First-principles data

Formula & Symmetry & Theory & Result \\
\hline
La4GeTe3 & Cmmm & r²SCAN+rVV10 & ε2 at 0.5 eV excluding the intraband (Drude) term 11; ε2 at 0.75 eV excluding the intraband (Drude) term 5.9; ε2 at 1 eV excluding the intraband (Drude) term 2.5; ε2 at 1.25 eV excluding the intraband (Drude) term 2.6; ε2 at 1.5 eV excluding the intraband (Drude) term 5.7; ε2 at 2 eV excluding the intraband (Drude) term 6.1 \\
klockmannite copper monoselenide & P63/mmc & r²SCAN & ε2 at 0.5 eV excluding the intraband (Drude) term 15; ε2 at 0.75 eV excluding the intraband (Drude) term 8.4; ε2 at 1 eV excluding the intraband (Drude) term 4.3; ε2 at 1.25 eV excluding the intraband (Drude) term 4.4; ε2 at 1.5 eV excluding the intraband (Drude) term 2.8; ε2 at 2 eV excluding the intraband (Drude) term 7.8 \\
YIr12B6 & R-3m & r²SCAN & ε2 at 0.5 eV excluding the intraband (Drude) term 74; ε2 at 0.75 eV excluding the intraband (Drude) term 40; ε2 at 1 eV excluding the intraband (Drude) term 33; ε2 at 1.25 eV excluding the intraband (Drude) term 26; ε2 at 1.5 eV excluding the intraband (Drude) term 27; ε2 at 2 eV excluding the intraband (Drude) term 31 \\
PdPtAg2 & R3m & r²SCAN & ε2 at 3 eV excluding the intraband (Drude) term 11; ε2 at 5 eV excluding the intraband (Drude) term 5.0 \\